Relaxed structures from a DFT study of W substituting for Ni at the coincidence interface of NiAl(110) with N-terminated wurtzite AlN(000-1)

They can include metastable forms and reference structures, such as a clean host or a free molecule. Learned potentials proposed many of the starting structures, and made any amorphous part.

A slab (Al98N44Ni53W, net moment 6.8 μB), relaxed in r2SCAN with the first 38 atoms held:
196
Lattice="0 8.0993 0 -11.4542 0 0 0 0 35.66" pbc="T T F"
N -9.78 0.406 13.835
N -4.585 1.871 13.835
N -7.696 2.583 13.781
N -10.831 3.317 13.76
N -2.509 4.079 13.802
N -5.62 4.825 13.829
N -8.712 5.543 13.826
N -0.382 6.274 13.809
N -3.549 7.023 13.772
N -6.683 7.758 13.758
N -1.451 1.138 13.863
Al -2.155 5.847 14.304
Al -3.206 0.655 14.429
Al -6.334 1.389 14.372
Al -9.443 2.183 14.405
Al -10.458 5.036 14.375
Al -5.301 6.611 14.374
Al -1.115 2.923 14.454
Al -4.247 3.633 14.496
Al -7.349 4.309 14.469
Al -8.4 7.311 14.474
Al -0.059 8.02 14.504
Ni -9.267 3.592 16.743
Ni -6.362 7.704 16.664
Ni -3.523 7.71 16.779
Al -7.821 1.606 16.923
Al -4.938 1.633 16.898
Al -2.098 1.623 16.938
Ni -6.432 3.643 16.889
Ni -0.684 3.629 16.87
Ni -3.584 3.658 16.941
Ni -9.199 7.661 16.92
Al -10.706 1.596 16.952
Al -10.674 5.668 17.004
Al -7.819 5.661 16.959
Al -4.978 5.652 16.973
Al -2.094 5.662 17.019
Ni -0.631 7.693 16.954
N -6.326 1.444 6.546
N -4.243 3.665 6.541
N -10.491 5.133 6.515
N -0.078 8.073 6.5
N -3.202 0.723 6.624
N -9.449 2.194 6.629
N -1.124 2.918 6.631
N -7.366 4.394 6.619
N -2.156 5.873 6.64
N -5.283 6.605 6.552
N -8.406 7.347 6.626
Al -9.85 0.407 6.948
Al -1.403 1.105 6.947
Al -4.621 1.936 6.921
Al -5.57 4.859 6.919
Al -0.35 6.331 6.904
Al -6.606 7.797 6.928
Al -7.655 2.588 6.962
Al -10.818 3.434 6.965
Al -2.547 4.087 6.974
Al -8.801 5.559 6.952
Al -3.589 7.039 6.977
N -9.772 0.4 8.892
N -1.465 1.147 8.892
N -4.56 1.859 8.894
N -7.714 2.622 8.901
N -10.828 3.327 8.91
N -2.482 4.087 8.912
N -5.63 4.804 8.892
N -8.729 5.556 8.896
N -0.418 6.29 8.902
N -3.518 7.028 8.92
N -6.675 7.759 8.903
Al -3.197 0.696 9.441
Al -6.317 1.422 9.38
Al -9.447 2.153 9.433
Al -1.121 2.892 9.439
Al -4.247 3.627 9.395
Al -7.361 4.376 9.434
Al -10.489 5.109 9.389
Al -2.142 5.844 9.442
Al -5.292 6.57 9.38
Al -8.406 7.314 9.431
Al -0.08 8.052 9.394
N -6.322 1.446 11.326
N -9.449 2.172 11.346
N -4.25 3.654 11.337
N -10.48 5.123 11.338
N -5.29 6.594 11.326
N -8.425 7.332 11.349
N -0.082 8.081 11.344
N -3.198 0.718 11.366
N -1.13 2.911 11.353
N -7.366 4.388 11.355
N -2.156 5.861 11.37
Al -6.671 7.783 11.837
Al -9.792 0.419 11.903
Al -1.453 1.159 11.92
Al -4.584 1.901 11.886
Al -7.701 2.623 11.862
Al -10.831 3.36 11.855
Al -2.51 4.093 11.883
Al -5.62 4.839 11.889
Al -8.735 5.574 11.894
Al -0.396 6.315 11.871
Al -3.549 7.051 11.851
Ni -6.388 1.629 18.947
Al -10.671 3.629 18.895
Al -7.841 3.627 18.893
Al -4.98 3.64 18.933
Al -2.096 3.641 18.928
Al -10.668 7.684 18.938
Al -7.788 7.686 18.891
Al -4.977 7.698 18.855
Al -2.123 7.695 18.91
Ni -9.241 1.585 18.95
Ni -3.548 1.632 18.976
Ni -0.67 1.607 18.976
Ni -6.403 5.648 19.002
Ni -9.224 5.661 18.999
Ni -3.56 5.671 18.973
Ni -0.65 5.668 18.978
Ni -9.25 3.632 20.939
Ni -0.657 3.638 20.949
Ni -6.39 7.692 20.931
Ni -3.548 7.693 20.933
Al -10.68 1.612 20.962
Al -7.819 1.612 20.96
Al -4.97 1.615 20.965
Al -2.102 1.616 20.968
Ni -6.402 3.639 20.973
Ni -3.535 3.643 20.972
Al -10.679 5.661 20.986
Al -7.823 5.663 20.998
Al -4.966 5.668 20.985
Al -2.1 5.666 20.977
Ni -9.236 7.688 20.968
Ni -0.667 7.69 20.952
Ni -9.253 1.603 22.968
Ni -6.395 1.622 22.976
Ni -3.537 1.616 22.976
Ni -0.657 1.601 22.971
Al -10.684 3.639 23.002
Al -7.838 3.636 22.989
Al -4.965 3.639 22.988
Al -2.077 3.642 22.991
Ni -9.257 5.675 23.017
Ni -6.395 5.65 23.01
Ni -3.533 5.66 22.995
Ni -0.657 5.674 22.999
Al -10.678 7.687 22.992
Al -7.813 7.689 23.003
Al -4.973 7.687 22.981
Al -2.109 7.686 22.978
Al -10.679 1.62 25.003
Al -7.822 1.607 25.003
Al -4.974 1.619 25.005
Al -2.107 1.617 24.965
Ni -6.408 3.636 25.017
Ni -3.531 3.643 24.992
Al -10.685 5.664 25.041
Al -7.816 5.668 25.027
Al -4.975 5.664 25.022
Al -2.099 5.668 25.006
Ni -3.569 7.688 25.02
Ni -0.655 7.691 24.993
Ni -9.231 3.64 25.053
Ni -0.63 3.642 25.103
Ni -9.248 7.688 25.052
Ni -6.385 7.691 25.052
Ni -9.271 1.614 26.982
Ni -6.388 1.623 27.005
Ni -3.53 1.595 26.975
Ni -0.723 1.626 26.951
Al -4.937 3.649 26.993
Al -2.135 3.655 27.026
Ni -9.204 5.65 27.044
Ni -6.425 5.677 27.049
Ni -3.56 5.704 27.013
Ni -0.697 5.681 27.047
Al -2.11 7.695 26.977
Al -7.806 3.556 27.136
Al -10.657 7.688 27.093
Al -7.819 7.722 27.122
Al -5.029 7.702 27.138
W -10.634 3.647 27.18
Ni -6.175 3.739 28.932
Ni -3.461 7.715 28.926
Ni -0.761 7.702 28.909
Al -10.807 1.585 28.984
Al -4.92 1.646 29.034
Ni -3.497 3.668 28.962
Ni -0.761 3.671 28.969
Al -7.913 5.405 29.071
Al -10.703 5.745 29.105
Al -4.914 5.72 29.117
Al -2.126 1.64 29.164
Al -2.121 5.686 29.191

A slab (Al98N44Ni53W, net moment 6.8 μB), relaxed in r2SCAN with the first 38 atoms held:
196
Lattice="0 8.0993 0 -11.4542 0 0 0 0 35.66" pbc="T T F"
N -9.78 0.406 13.835
N -4.585 1.871 13.835
N -7.696 2.583 13.781
N -10.831 3.317 13.76
N -2.509 4.079 13.802
N -5.62 4.825 13.829
N -8.712 5.543 13.826
N -0.382 6.274 13.809
N -3.549 7.023 13.772
N -6.683 7.758 13.758
N -1.451 1.138 13.863
Al -2.155 5.847 14.304
Al -3.206 0.655 14.429
Al -6.334 1.389 14.372
Al -9.443 2.183 14.405
Al -10.458 5.036 14.375
Al -5.301 6.611 14.374
Al -1.115 2.923 14.454
Al -4.247 3.633 14.496
Al -7.349 4.309 14.469
Al -8.4 7.311 14.474
Al -0.059 8.02 14.504
Ni -9.267 3.592 16.743
Ni -6.362 7.704 16.664
Ni -3.523 7.71 16.779
Al -7.821 1.606 16.923
Al -4.938 1.633 16.898
Al -2.098 1.623 16.938
Ni -6.432 3.643 16.889
Ni -0.684 3.629 16.87
Ni -3.584 3.658 16.941
Ni -9.199 7.661 16.92
Al -10.706 1.596 16.952
Al -10.674 5.668 17.004
Al -7.819 5.661 16.959
Al -4.978 5.652 16.973
Al -2.094 5.662 17.019
Ni -0.631 7.693 16.954
N -6.326 1.444 6.546
N -4.243 3.665 6.542
N -10.492 5.133 6.516
N -0.078 8.073 6.501
N -3.202 0.723 6.624
N -9.449 2.194 6.629
N -1.124 2.918 6.631
N -7.367 4.394 6.619
N -2.156 5.873 6.64
N -5.283 6.606 6.553
N -8.406 7.347 6.626
Al -9.85 0.407 6.948
Al -1.403 1.105 6.947
Al -4.621 1.936 6.921
Al -5.57 4.859 6.92
Al -0.35 6.331 6.904
Al -6.606 7.797 6.928
Al -7.655 2.587 6.962
Al -10.818 3.434 6.965
Al -2.547 4.088 6.974
Al -8.801 5.559 6.953
Al -3.589 7.039 6.977
N -9.772 0.4 8.892
N -1.465 1.147 8.892
N -4.56 1.859 8.894
N -7.714 2.622 8.901
N -10.828 3.327 8.91
N -2.481 4.087 8.912
N -5.63 4.804 8.893
N -8.729 5.556 8.896
N -0.418 6.29 8.902
N -3.518 7.028 8.92
N -6.675 7.759 8.904
Al -3.197 0.696 9.441
Al -6.317 1.422 9.38
Al -9.447 2.153 9.433
Al -1.121 2.892 9.439
Al -4.247 3.627 9.395
Al -7.362 4.376 9.435
Al -10.489 5.109 9.389
Al -2.142 5.844 9.442
Al -5.292 6.57 9.381
Al -8.406 7.315 9.431
Al -0.08 8.052 9.394
N -6.322 1.447 11.326
N -9.449 2.172 11.346
N -4.25 3.654 11.337
N -10.48 5.123 11.338
N -5.29 6.594 11.326
N -8.425 7.333 11.349
N -0.082 8.081 11.344
N -3.198 0.718 11.366
N -1.13 2.911 11.353
N -7.366 4.388 11.355
N -2.156 5.861 11.37
Al -6.671 7.783 11.837
Al -9.792 0.42 11.903
Al -1.453 1.159 11.92
Al -4.584 1.901 11.886
Al -7.701 2.623 11.862
Al -10.831 3.36 11.855
Al -2.51 4.093 11.883
Al -5.62 4.839 11.889
Al -8.735 5.574 11.894
Al -0.396 6.315 11.871
Al -3.549 7.052 11.851
Ni -9.246 1.585 18.947
Ni -6.388 1.628 18.945
Al -10.672 3.627 18.893
Al -7.842 3.627 18.89
Al -4.979 3.639 18.932
Al -2.095 3.64 18.927
Al -10.671 7.684 18.942
Al -7.792 7.686 18.891
Al -4.973 7.697 18.854
Al -2.118 7.694 18.912
Ni -3.542 1.63 18.977
Ni -0.671 1.607 18.978
Ni -6.403 5.648 19.003
Ni -9.224 5.66 18.994
Ni -3.559 5.669 18.977
Ni -0.65 5.665 18.971
Ni -9.256 3.633 20.93
Ni -0.654 3.641 20.934
Ni -6.39 7.688 20.92
Ni -3.536 7.692 20.934
Al -10.685 1.612 20.973
Al -7.827 1.609 20.953
Al -4.97 1.612 20.957
Al -2.09 1.613 20.983
Ni -6.407 3.636 20.965
Ni -3.527 3.639 20.972
Al -10.68 5.659 20.985
Al -7.828 5.661 20.997
Al -4.962 5.664 20.988
Al -2.097 5.665 20.978
Ni -9.247 7.687 20.975
Ni -0.666 7.686 20.965
Ni -9.245 1.597 22.979
Ni -6.404 1.616 22.956
Ni -3.553 1.613 22.964
Ni -0.64 1.599 23.032
Al -10.679 3.632 22.989
Al -7.844 3.633 22.984
Al -4.979 3.635 22.979
Al -2.072 3.633 22.984
Ni -6.397 5.64 23.002
Ni -9.264 5.67 23.033
Ni -3.519 5.653 23.014
Ni -0.656 5.669 22.999
Al -10.678 7.685 23.001
Al -7.809 7.679 22.989
Al -4.982 7.679 22.967
Al -2.1 7.685 22.995
Al -10.655 1.64 25.045
Al -7.804 1.6 24.989
Al -5 1.609 24.99
Al -2.129 1.597 24.952
Ni -9.225 3.616 25.026
Ni -6.437 3.636 25.023
Ni -3.552 3.629 24.958
Ni -0.655 3.633 25.042
Al -10.65 5.631 25.048
Al -7.817 5.654 25.027
Al -4.979 5.655 25.017
Al -2.084 5.67 25.037
Ni -9.222 7.682 25.032
Ni -6.4 7.673 25.045
Ni -3.605 7.684 24.985
Ni -0.609 7.688 25.04
Ni -0.721 1.619 26.92
Al -2.164 7.737 26.928
Ni -9.19 1.538 26.958
Ni -6.407 1.642 27.029
Ni -3.576 1.583 26.968
Al -4.95 3.638 26.959
Al -2.179 3.564 26.96
Ni -3.552 5.68 27.037
Ni -10.595 3.594 27.091
Ni -6.434 5.637 27.055
Ni -9.179 5.703 27.053
Al -7.789 7.708 27.137
Al -5.035 7.68 27.108
Al -7.934 3.554 27.166
Al -10.553 7.74 27.152
W -0.579 5.625 27.279
Al -10.767 1.849 28.824
Ni -0.82 7.727 28.842
Ni -3.523 3.637 28.931
Ni -6.163 3.658 28.894
Ni -0.879 3.658 28.94
Ni -3.475 7.694 28.91
Al -4.922 1.59 29.044
Al -10.312 5.001 29.145
Al -7.762 5.415 29.113
Al -4.928 5.69 29.12
Al -2.162 1.619 29.16
Al -2.223 5.678 29.363
